DFT results

HSE06 run on CaAl2GeO6 [C2/c] finished: high-frequency relative permittivity = 2.79, refractive index n = 1.67, birefringence = 0.048, sub-gap reflectivity R = 0.063, electronic polarisability = 10.9 Å³ per formula unit
r2SCAN run on hexagonal SrZnOTe [P63mc, no. 186], at 300 K finished: a-axis phonon thermal conductivity κ_ph = 5.9 W m-1 K-1, phonon thermal conductivity along b = 5.9 W m-1 K-1, LTC along the c-axis = 2.3 W m-1 K-1
r2SCAN run on NASICON-type BaTi4(PO4)6, at 600 K finished: frequency below which phonons contribute 50% of κ_L = 115 cm⁻¹, frequency below which phonons contribute 90% of κ_L = 404 cm⁻¹
r2SCAN+rVV10 run on monoclinic PtSe4 [P21/c, no. 14] finished: NN Se–Se separation = 2.36 Å, distance between the nearest platinum and selenium atoms = 2.50 Å